crystal	symmetry	system	method	remark	result
Sc2AlN3	C2/c	-	PBEsol	-	hole mass (harmonic mean over directions) 0.403 m_e; shear modulus (Hill average) 161.1 GPa; Young's modulus (Hill average) 388.8 GPa; Poisson's ratio (Hill average) 0.207; longitudinal speed of sound in a polycrystal 10.12 km/s
MgHgI4	P21/m	-	LDA	doubtful	hole mass (harmonic mean over directions) 1.152 m_e
rhombohedral GaTe	R3m	free-standing 2D crystal, 1 layer	rSCAN	-	hole mass (harmonic mean over directions) 1.990 m_e
Li2TaNbO6	R3	-	revPBE	-	hole mass (harmonic mean over directions) 1.998 m_e
KRb3Cd4Cl12	Im-3m	-	PBE	doubtful	hole mass (harmonic mean over directions) 0.720 m_e
tetragonal TaRb₂CsO₈	I-42m	-	r2SCAN	-	hole mass (harmonic mean over directions) 4.964 m_e; shear modulus (Hill average) 14.21 GPa; Young's modulus (Hill average) 37.30 GPa; elastic constant C11 72.39 GPa; elastic constant C12 30.55 GPa; elastic constant C13 13.89 GPa
3R-WS2	R3m	sheet, 2 layers	PBE+rVV10L	-	hole mass (harmonic mean over directions) 0.994 m_e
triclinic ordered Zn₀.₇₅Cd₀.₂₅SeO₃	P-1	-	PBEsol	doubtful	hole mass (harmonic mean over directions) 2.588 m_e
monoclinic HfGeO₄	P2/c	-	PBE	doubtful	hole mass (harmonic mean over directions) 2.622 m_e
monoclinic ordered WS₁.₅Se₀.₅	P2/m	-	LDA	-	hole mass (harmonic mean over directions) 0.694 m_e
vacancy-ordered double perovskite PtCs₂Cl₆	-	-	LDA	-	hole mass (harmonic mean over directions) 2.921 m_e
tetragonal PbSn₂O₄	P4₂/mbc	-	r2SCAN	-	hole mass (harmonic mean over directions) 0.977 m_e; shear modulus (Hill average) 17.01 GPa; Young's modulus (Hill average) 46.01 GPa; elastic constant C11 57.44 GPa; elastic constant C12 51.86 GPa; elastic constant C13 33.22 GPa